crystal; system; theory; remark; result
a 2-atom Pd cluster on monolayer h-BN; lowest heaped or upright form; r2SCAN+rVV10; -; "shortest Pd-Pd distance within the cluster 2.44 Å; shortest distance to a surface N atom 2.29 Å; net Bader charge on the cluster 0.00 e; net Hirshfeld spin moment on the cluster 1.9 μB; adhesion energy against the free cluster frozen in this shape (positive if bound) 0.92 eV"
adsorbed Pd cluster of size n = 4 on Co(0001); lowest flat-lying form; RPBE; -; "shortest Pd-Pd distance within the cluster 2.77 Å; shortest distance to a surface Co atom 2.52 Å; net Bader charge on the cluster -0.78 e; net Hirshfeld spin moment on the cluster 1.2 μB; adhesion energy against the free cluster frozen in this shape (positive if bound) 7.78 eV"
Pd_3 on clean tetragonal W₂N(001) (β-Mo₂N structure); lowest flat-lying form; DFT-PBEsol; the surface is metastable, as it has a lower form; "shortest Pd-Pd distance within the cluster 2.73 Å; shortest distance to a surface N atom 2.15 Å; net Bader charge on the cluster -1.21 e; net Hirshfeld spin moment on the cluster 0.0 μB; adhesion energy against the free cluster frozen in this shape (positive if bound) 10.92 eV"
adsorbed Pd cluster of size n = 5 on Mo(110); lowest flat-lying form; r2SCAN+rVV10; -; "shortest Pd-Pd distance within the cluster 2.75 Å; shortest distance to a surface Mo atom 2.54 Å; net Bader charge on the cluster -2.58 e; net Hirshfeld spin moment on the cluster 0.0 μB; adhesion energy against the free cluster frozen in this shape (positive if bound) 20.27 eV"
Pd_6/graphene; lowest heaped or upright form; r2SCAN+rVV10; -; "shortest Pd-Pd distance within the cluster 2.54 Å; shortest distance to a surface C atom 2.21 Å; net Bader charge on the cluster 0.35 e; net Hirshfeld spin moment on the cluster 1.9 μB; adhesion energy against the free cluster frozen in this shape (positive if bound) 2.35 eV"